First-principles data

| crystal | space group | case | functional | remark | result |
|---|---|---|---|---|---|
| Ge4Se3S | P-1, no. 2 | point defect I_Se, an ordered alloy, on the 2i site with 3 Ge neighbours at a mean 2.57 Å | r2SCAN+rVV10 with HSE06 band edges | this method missed its lab check | highest stable charge 1 e; lowest stable charge -1 e |
| a-InGaZnO (In:Ga:Zn = 3:2:1) | - | O atom (bonded to 2 In and 1 Ga; 3.96 Å from the defect) at interstitial H (charge -1; as a hydroxyl; nearest metals Ga at 2.4 Å, In at 2.7 Å, Ga at 2.8 Å, Ga at 3.0 Å and Ga at 3.0 Å) | LAK on r2SCAN geometries | such values missed their lab check; a learned potential made the glass; metals trap two of the electrons, and in HSE06 such forms are almost never as stable as charge +1 | quadrupole coupling C_Q of ¹⁷O 4.77 MHz |
| H3PO4-mediated Al–As bond scission in the AlAs model cluster AlCl2(H2O)-AsH2 in water | - | 3 further explicit waters, etchant at 1 mol/L, a path on which the metal first binds the new group | PBE0-D3(BJ)/SMD//B3LYP-D4 | this method missed its lab check; the metal has fewer neighbors than in many solids, so may react far more easily than its film; the metal may hold too few waters; ωB97M-V's barriers on metals are below measured ones | Gibbs energy barrier at 25 °C (largest rise from the reactants or any minimum reached first) 49.7 kJ/mol; log10 of the Eyring rate per bond in s⁻¹ (25 °C, 1 mol/L of etchant) 4.1 |
| six-coordinate site of α-AlF3(01-12) | - | reaction Al* + 3 F* + 2 SiI4(g) → Al vacancy + AlFI2(g) + 2 SiFI3(g) at a top Al atom (originally bonded to 6 F), 1.92 nm² cell | HSE06-D3(BJ)//r2SCAN+rVV10 | r2SCAN+rVV10 missed its lab check on which materials etch | overall reaction energy per atom removed 4.96 eV |
| cubic diamond (C) | - | point defect Ca_C, charge +2, 2 unpaired electrons | r2SCAN + T-matrix | not checked against measurements; leaves out scattering by the defect's spin or reorientation; rough, as its spin state depends on the k-points | lowest resonant phonon-scattering frequency (sharp or broad, from the scattering phase shifts) 4.5 THz |
| a-InGaZnO (In:Ga:Zn = 4:2:3) | - | Zn atom (neighbours O at 1.88, 1.93 and 2.01 Å; nearest metal In at 2.66 Å; 1.86 Å from the defect) at an O vacancy holding one H (charge 0; as H on metal; the missing O was bonded to 2 In and 1 Zn; nearest metals Zn at 1.9 Å, In at 1.9 Å, In at 2.9 Å, In at 2.9 Å and Ga at 3.2 Å) | r2SCAN | not checked against measurements; a learned potential made the glass; the isotropic part lacks core polarization; this form is never the stable one in HSE06 | isotropic ⁶⁷Zn hyperfine coupling 176 MHz; principal ⁶⁷Zn hyperfine value (smallest in size) 163 MHz; principal ⁶⁷Zn hyperfine value (middle in size) 166 MHz; principal ⁶⁷Zn hyperfine value (largest in size) 201 MHz |
| transition state of the gas-phase abstraction Rh(C2H4)2(acac) + O → Rh(CH3C(O)CHC(CH2)O)(C2H4)2 + OH | - | triplet path; acac: acetylacetonate | ωB97X-D3(BJ) | - | C-H distance (breaking bond) 1.27 Å; C-H Mayer bond order (breaking bond) 0.59; O-H distance (forming bond) 1.25 Å; O-H Mayer bond order (forming bond) 0.46 |
| a-InGaZnO (In:Ga:Zn = 5:1:6) | - | In atom (bonded to 6 O at 2.11 to 2.34 Å), defect-free, quenched sample 6 | HSE06 on r2SCAN geometries | such values missed their lab check, which had only other elements; a learned potential made the glass | quadrupole coupling C_Q of ¹¹⁵In -125 MHz |
| adsorbate-free Pd(111) | - | Si atom (in Cl3Si; bonded to 3 Cl, and to 3 Pd of the surface) of reacted Si2Cl6 (split into Cl3Si (on Pd), 2 × Cl (on Pd) and ClSi (on Pd)), coverage 0.95 per nm² | r2SCAN ΔSCF on r2SCAN+rVV10 geometries | its lab check passed, but had no case like this; other products may be lower | core-level Si 2p3/2 binding energy (from the Fermi level, calibrated to one measured line) 101.08 eV |
| aqueous cleavage of the Si-O bond of Si(OH)3-OSi(CH3)3 (a cluster model of a silylated oxide or low-k film) by acid hydrolysis with H3O⁺ | - | 3 further explicit waters, etchant at 1 mol/L, associative path | LC-ωPBE-D3(BJ)/SMD//B3LYP-D4 | this method missed its lab check; in ωB97M-V/SMD it lies below a neighboring minimum, so is no barrier from that side; probably too high, as the hydronium must stay beside the bond | Gibbs energy of the first transition state relative to the separated reactants (Si-O forms and 2 H transfers, 25 °C) 83.8 kJ/mol |
| a-WO3 | - | reaction W-O + H2S → W-SH + H-O of one molecule with one W-O bond, at one 1.7 Å bond picked for a low transition state, with the attacked W bonded to 4 O, and the leaving O to 1 W | transition-state theory on r2SCAN+rVV10 | not checked against measurements; a learned potential made the glass; other bonds change too; its cells are open ones, with large voids; includes the molecule's move from another atom, where it may react more easily; the attacked bond doesn't fully break; no tunnelling or back reaction | log10 of the prefactor in s⁻¹ (including the zero-point term, 25 °C) 13.9; log10 of the prefactor in s⁻¹ (including the zero-point term, 400 °C) 13.0; log10 of the prefactor in s⁻¹ (including the zero-point term, 900 °C) 12.8 |
| a-InGaZnO (In:Ga:Zn = 1:3:6) | - | Ga atom (neighbours O at 1.82, 1.83 and 1.88 Å; H at 1.61 Å; nearest metal Zn at 2.91 Å; 1.61 Å from the defect) at an O vacancy holding two H (charge 0; as two H on metals; the missing O was bonded to 1 Ga and 3 Zn; nearest metals Ga at 1.6 Å, Zn at 2.1 Å, Zn at 2.2 Å, Zn at 2.7 Å and Zn at 3.4 Å) | HSE06 ΔSCF on r2SCAN geometries | not checked against measurements; a learned potential made the glass | core-level Ga 2p binding-energy shift (relative to its element's mean in the defect-free film) 0.08 eV |
| MgO | Fm-3m | vanadium (V, which isn't a vacancy) on Mg's site, charge +2, spin 1/2, about D4h symmetry, nucleus: Mg with 6 O at 2.06 to 2.13 Å, 3.01 Å from the atom with the most spin, mean of 4 alike | HSE06 | - | quadrupole coupling eQVzz/h of ²⁵Mg -1.59 MHz; field-gradient asymmetry η 0.43; net spin on the atom (in its Voronoi cell) 0.002 electrons; net s spin on the atom (in its PAW sphere) 0.001 electrons |
| aminated m-HfO2(001) carrying 3.8 μ2-NH2 and 3.8 μ2-OH per nm² | - | band of the antisymmetric Si-C stretch of CH3 bonded to Si (mixed with the rock of CH3 bonded to Si; 2 modes per cell) at the reacting site after the step N-H* + SiMe3(NMe2) → N-SiMe3* + HNMe2, 1.1 nm² cell | PBEsol | the product may have lower forms | mean length of the stretching bonds 1.876 Å |
| surface-hydroxylated (0001) α-Al2O3 (areal density of bridging OH = 15.3 nm⁻²) | - | O atom (bonded to C and Zr; one of 4 alike) of intact adsorbed Zr(OMe)4, coverage 0.73 per nm² | r2SCAN on r2SCAN+rVV10 geometries | - | Bader charge of O (ground state) -1.21 e; Bader charge of O (with the core hole, counting its charge) -0.71 e; adsorbate's gain of Bader electrons with the core hole (which overstates the charge transfer) 0.15; range of the initial-state O 1s shifts over the like atoms (highest less lowest) 0.16 eV |
| SiBr2Cl on Si-terminated HfSi(210) (b < c < a setting) | - | - | r2SCAN+rVV10//rev-vdW-DF2 | the same calculation in rev-vdW-DF2 missed its lab check; some starts fell apart, so it may be short-lived | formation energy (against HCl(g), SiH4(g), HBr(g) and H2(g)) -4.51 eV |